## gaseous GeH3(hmds), name: (bis(trimethylsilyl)amino)germane
ωB97X-D3(BJ) results
Hirshfeld charge on the Ge atom: 0.35 e
Hirshfeld charge on each lone H on the central Ge: -0.07 e
Hirshfeld charge on the bis(trimethylsilyl)amido ligand: -0.16 e

## gaseous Ge(MeCp)2⁻, doublet, rearranged, anion of: bis(methylcyclopentadienyl)germanium
ωB97X-D3(BJ) results
Hirshfeld charge on the Ge atom: -0.04 e
Hirshfeld spin population on the Ge atom: 0.74